r²SCAN+rVV10 predicts that perovskite BaZrO3 with 2 N for O and 1 O vacancy in 8 formula units (lowest arrangement found, stress-free, space group Pm) (remark: not checked against measurements) has a proportion of the conduction band edge derived from nitrogen states of 0.10.